First-principles data

At the HISS+SOC level, SrIrAl4Si2 (P4/mmm) (on the lattice of CaIrAl4Si2) shows a DOS near EF (about ±0.2 eV) of 0.154 states/eV per atom.